AgSnF6 (P-1, #2), V_Sn (q = 0) defect, 32-atom supercell by DFT-r2SCAN -> mean outward shift of the defect site's first shell of neighbours 0.384 Å, largest shift of a host atom 0.683 Å